r²SCAN predicts that YCrNpO$_6$ (P$\bar{3}$1c) has a net magnetic moment μ of 0.44 μB per atom.
r2SCAN+U+rVV10 gives K$_2$TlMnBr$_6$ (P$\bar{1}$) an electron effective mass along [010] of 0.95 m₀ and an electron effective mass along a of 1.4 m₀.
HSE gives BaGa$_2$PaBr$_8$ (P2/m) a calculated E$_{gap}$ of 3.19 eV.
r²SCAN gives La$_3$GaGe (Pmmn) a Re ε$_r$ at 633 nm wavelength of 0.11 and an imaginary permittivity ε″ at 633 nm of 18.
r²SCAN predicts that Sr$_3$Zn$_4$In$_2$ (C2/m) has a worst-axis ρ$_{0λ}$ of 29.3 ×10⁻¹⁶ Ω m².
r2SCAN+rVV10 gives Rb$_2$NiMnS$_4$ (Fddd) a per-atom electron population of the occupied Rb(4p) states of 6.0, a centre of gravity of the occupied Rb 4p states with respect to the Fermi energy of -10.83 eV, a per-atom electron population of the occupied Ni(3d) states of 8.5, a centre of gravity of the occupied Ni 3d states with respect to the Fermi energy of -2.62 eV, a per-atom electron population of the occupied Mn(3d) states of 5.4 and a centre of gravity of the occupied Mn 3d states with respect to the Fermi energy of -3.00 eV.
r2SCAN+rVV10 predicts that Li$_3$LuBr$_6$ (C2) has a hole effective mass m$_h$* at 7° from the (001) normal of 1.1 m₀, an effective hole mass along a direction 7° from the a axis of 2.4 m₀ and an effective hole mass parallel to b of 3.6 m₀.
r2SCAN+rVV10 gives K$_2$AgBr$_4$ (P4/mmm) an effective hole mass parallel to the ab plane of 1.1 m₀.